Calculated properties

RPBE//rev-vdW-DF2 gives CHCCHCHCC* → CCCHCHCC* + H* on Mo(110) an intrinsic activation energy of the surface step, from the adsorbed reactant of 1.26 eV.